Computed values

- InP, Os incorporated on the In sublattice, net spin 0 μB at charge +1 and 1 μB at charge 0: HISS ΔQ (+1/0) 2.44 amu^½ Å, largest shift in atomic position between the relaxed +1 and 0 charge states 0.13 Å
- dissociation of adsorbed O<sub>2</sub> into 2 adsorbed O atoms on Rh(111) at an O precoverage of 9.9 nm⁻², 1.01 nm² cell: rev-vdW-DF2 (remark: this method missed its lab check on clean surfaces' barriers; the layer rearranges into a higher form than its reference, and a lower one may exist; the search may have missed a lower arrangement of the layer) reverse activation energy relative to the separately adsorbed products 2.23 eV
- amorphous oxide with a metal composition of In:Ga:Zn = 10:1:1, O atom (bonded to 4 In; 3.93 Å from the defect) at an O vacancy with one H 3.1 Å away (charge -1; as H on metal; the missing O was bonded to 4 In; the metals nearest to the vacant site are In at 1.7 Å, In at 1.9 Å, In at 2.2 Å, In at 3.1 Å and In at 3.7 Å): DFT (r2SCAN) (remark: such values missed their lab check; a learned potential made the glass; it may ionize in a larger cell; metals trap two of the electrons, and in HSE06 such forms are almost never as stable as charge +1) ¹⁷O quadrupole coupling C_Q (eQV_zz/h) 1.77 MHz, asymmetry parameter of the nuclear quadrupole interaction 0.52
- wurtzite GaN (P63mc), Cd on Ga's site next to F on N's site, in its lowest form at each charge: DD-r2SCAN (remark: not checked against measurements) relaxation volume for q = -1, E<sub>F</sub> at the VBM 11.8 Å3, defect relaxation volume in charge state -1 at E<sub>F</sub> = E<sub>CBM</sub> 5.8 Å3, sensitivity of the defect formation energy to biaxial tensile strain in the (001) plane, charge state -1, electron chemical potential at the VBM -99 meV/%, strain derivative of the defect formation energy for uniaxial stress along [100] (tensile strain positive), charge state -1, E<sub>F</sub> at the VBM, minimum over defect orientations -47 meV/%, formation energy change per unit tensile strain under [100] uniaxial stress, highest value over orientations, q = -1, E<sub>F</sub> at the valence band maximum -10 meV/%
- reaction AlH3(N(CH3)3)* → AlH2(N(CH3)3)* + H* on Al-terminated Al3Ti(110) precovered with 3.6 CH3CH(CH3)O per nm², 1.4 nm² cell: harmonic transition-state theory on optB88-vdW//rev-vdW-DF2 (remark: the same calculation in rev-vdW-DF2 missed its lab check on clean surfaces' barriers; the layer rearranges into a higher form than its reference, and a lower one may exist; may be too fast, as any rise to the separated fragments isn't counted) decadic logarithm of the forward rate coefficient in s⁻¹ at 200 °C 13.0, decadic logarithm of the forward rate coefficient in s⁻¹ at 300 °C 13.1, decadic logarithm of the forward rate coefficient in s⁻¹ at 400 °C 13.1, log10 of the unblocked reaction probability per gas-surface encounter at 300 °C (no blocking by the layer) -0.1
- Ge-O bond breaking by acid hydrolysis (H<sub>3</sub>O⁺, aqueous) in the GeH(SiH<sub>3</sub>)<sub>2</sub>-OH cluster model of SiGe, 3 further explicit waters, etchant at 1 mol/L, associative path: ωB97M-V/SMD//B3LYP-D4 (remark: this method missed its lab check) ΔG‡(25 °C, largest rise from reactants or any earlier minimum) 23.1 kJ/mol, log10 of the pseudo-first-order Eyring rate constant per bond in s⁻¹ at 25 °C and 1 mol/L etchant 8.8, log k<sub>2</sub> (Eyring, per bond, k<sub>2</sub> in M⁻¹ s⁻¹, 25 °C, infinite dilution) 8.8
- amorphous In2O3, In atom (with a share of the trapped electrons; neighbours O at 2.04, 2.07, 2.09 and 2.12 Å; nearest metal In at 3.14 Å; 5.09 Å from the defect) at interstitial H (charge -1; as a hydroxyl; nearest metals In at 2.5 Å, In at 2.7 Å, In at 2.9 Å, In at 2.9 Å and In at 3.1 Å): LAK on r2SCAN geometries (remark: such values missed their lab check, which had only other elements; a learned potential made the glass; the structure isn't a minimum in HSE06; it may ionize in a larger cell; metals trap two of the electrons, and in HSE06 such forms are almost never as stable as charge +1; the sign means little, as η is near 1) ¹¹⁵In NQCC (C_Q) -135 MHz, asymmetry parameter of the nuclear quadrupole interaction 0.83
- amorphous In-Ga oxide (In:Ga = 1:5), O atom (bonded to 1 In and 2 Ga; 3.66 Å from the defect) at an O vacancy (charge 0; the missing O was bonded to 1 In and 2 Ga; nearest metals Ga at 1.5 Å, Ga at 1.7 Å, In at 2.2 Å, Ga at 3.5 Å and Ga at 3.6 Å): LAK on r2SCAN geometries (remark: such values missed their lab check; a learned potential made the glass) ¹⁷O quadrupole coupling C_Q (eQV_zz/h) 5.66 MHz
- glassy CaMgSi<sub>2</sub>O<sub>6</sub>, reaction Ca-O + H2 → Ca-H + H-O of one molecule with one Ca-O bond, at one 2.45 Å bond picked for a low product, with the attacked Ca bonded to 5 O, and the leaving O to 1 Si, 1 Mg and 1 Ca at angles of 98° and 137° to the bond: r2SCAN+rVV10 (remark: not checked against measurements; a learned potential made the glass; other bonds change too; the search is unsure in glasses with a metal) reactant complex energy with respect to the isolated molecule and the empty glass 0.18 eV
- diamond cubic Si (Fd-3m), Na on Si's site: hybrid DFT (HSE06) (remark: a charge may not be stable) highest stable charge state 2 e
- the first transition state in the aqueous cleavage of the Si-Ge bond of Si(OH)3-Ge(SiH3)3 (a cluster model of SiGe) by HF2⁻, 3 further explicit waters, etchant at 1 mol/L, associative path; at this point: Si-F forms and H transfer: ωB97M-V/SMD//B3LYP-D4 Wiberg bond order (WBO) of the silicon–germanium bond to the leaving group 0.83, net atomic charge of the silicon centre from intrinsic atomic orbitals 1.60 e, leaving-germanium IAO charge -0.36 e, Wiberg index of the developing Si···F bond 0.21
- gas-phase reaction Ga(OAc) → Ga + OAc: CCSD(T)//PBE0-D3(BJ) (remark: not checked against measurements; the program warned about an electronic state) bond strength as the dissociation enthalpy at T = 298 K 458.4 kJ/mol
- non-crystalline Ga<sub>2</sub>O<sub>3</sub>, Ga atom (bonded to 4 O; 3.80 Å from the defect) (the higher in coupling of 2 such) at interstitial H (charge +1; as a hydroxyl; nearest metals Ga at 2.4 Å, Ga at 2.4 Å, Ga at 2.5 Å, Ga at 2.5 Å and Ga at 2.6 Å): DFT (r2SCAN) (remark: such values missed their lab check; a learned potential made the glass) ⁷¹Ga quadrupolar coupling constant C_Q 16.9 MHz, asymmetry parameter of the nuclear quadrupole interaction 0.40
- free-standing HfO<sub>2</sub> slab (parent phase: monoclinic P21/c, orientation: (101), cation layers: 3), bare: LDA on r2SCAN+rVV10 geometries (remark: not checked against measurements; the film left that phase as it relaxed, and what it became depends on the search) surface excess energy per unit area relative to the parent crystal, averaged over both sides 1.499 J/m^2, total energy relative to the bulk m-phase (P21/c) 1273.1 meV per cation
- a Si vacancy near the interface of HfSiO4 on Si(001), 8.6 Å into the Si from interface 1, the upper (001) face of Si against HfSiO4, at a site bonded to 4 Si: hybrid DFT (HSE06) (remark: one site in one model; the defect moves or rebonds away from this site; not converged with the cell's size; this method missed its lab check) defect level (-1/-2) above E<sub>V</sub> of a-HfSiO<sub>4</sub> 3.86 eV, trap level (-1/-2) below E<sub>C</sub> of a-HfSiO<sub>4</sub> 2.04 eV
- wurtzite Ga<sub>0.67</sub>Sc<sub>0.33</sub>N(0001) film sandwiched between two Au(111) electrodes under short-circuit boundary conditions, 8 cation planes thick, ordered alloy with zigzag chains of the rarer cation, fcc Au strained to fit the film, abrupt single-domain model: LDA on r2SCAN+rVV10 geometries (remark: the same calculation in r2SCAN+rVV10 missed its lab check; includes any change in the interface's bonding) change in the interfacial barrier E<sub>C</sub> − E<sub>F</sub> on ferroelectric switching (P away from minus toward the electrode) 0.50 eV
- bare Ru(0001), band of the twist of CH2 bonded to C and three Ru (mixed with the rock of CH3 bonded to C; 2 modes per cell) at the reacting site after the step ZnEt* → Zn* + Et* (earlier: ZnEt2 dissociates at its bond to Et), 1.0 nm² cell: r2SCAN+rVV10 (remark: such values missed their lab check in r2SCAN+rVV10; the product may have lower forms) lowest harmonic frequency in the band 1350 cm-1, upper end of the band's harmonic frequency range 1363 cm-1
- rutile GeO<sub>2</sub>, Cr incorporated on the Ge sublattice, charge +1, spin 1/2, about D2h symmetry: r2SCAN on HSE06 geometries sum of Cr atomic spin populations 1.25 electrons, sum of Ge atomic spin populations 0.04 electrons, sum of O atomic spin populations -0.30 electrons
- HfZrO4 (Pc), Al on Hf's site next to La on Zr's site, polar orthorhombic phase, Hf and Zr in alternate (001) planes, charge -1, spin 1/2, about C1 symmetry, nucleus: La with 8 O at 2.32 to 2.75 Å, part of the defect, 2.5 Å from the atom with the most spin: hybrid DFT (HSE06) (remark: this charge is never the stable one; the isotropic part lacks core polarization) ¹³⁹La Fermi contact hyperfine coupling 41.6 MHz, anisotropic ¹³⁹La hyperfine coupling constant b (A∥ = a + 2b) 18.0 MHz
- bare hexagonal La2O3(0001), ordered monolayer of the sulfonic acid C6H6O3S (R-SO3H → RSO3* + H*, R = phenyl, H* on a surface anion), 2.99 molecules per nm², 2 per cell: rev-vdW-DF2 (remark: this kind of calculation missed its lab check; such tilts were far too large; includes a rearrangement of the surface) average tilt of the tails away from the perpendicular to the surface 2 deg
- zinc-blende CdTe (F-43m), interstitial Pd: hybrid DFT (HSE06) (remark: a lower state may be missing; spin-orbit coupling matters here, and is left out; less sure for a partly filled d or f shell; this method missed its lab check) (+/0) CTL above the VBM 0.24 eV, (+/0) CTL below the CBM 1.34 eV
- a single Sb adatom at an A step (with a square microfacet) of Ni(111): RPBE distance to the closest Ni atom at the foot of the step 2.59 Å, Bader charge at the foot of the step 0.18 e, size of the Hirshfeld local spin moment at the step foot 0.01 μB
- amorphous As2Se3, one H2O molecule, at one cell's lowest site, centred 2.62 Å from the nearest atom of the undisturbed glass, closest contact H to Se 2.44 Å: PBE0-D3(BJ) on r2SCAN+rVV10 geometries (remark: not checked against measurements; a learned potential made the glass) solution energy E<sub>sol</sub> (gas-phase reference, negative = bound) -0.51 eV
- Ga–O bond cleavage in GaCl<sub>2</sub>(H<sub>2</sub>O)-OGa(OH)<sub>2</sub>(H<sub>2</sub>O) (a cluster model of Ga<sub>2</sub>O<sub>3</sub>) by H<sub>2</sub>O<sub>2</sub> in aqueous solution with the reagent's O–O bond left intact, 3 further explicit waters, etchant at 1 mol/L, a path on which the metal first binds the new group: ωB97M-V/SMD//B3LYP-D4 (remark: this method missed its lab check; the metal has fewer neighbors than in many solids, so may react far more easily than its film; the metal may hold too few waters; ωB97M-V's barriers on metals are below measured ones; forms with a further bridge, which can be much lower, were left out) ΔG‡(25 °C, largest rise from reactants or any earlier minimum) 30.9 kJ/mol, log10 of the pseudo-first-order Eyring rate constant per bond in s⁻¹ at 25 °C and 1 mol/L etchant 7.4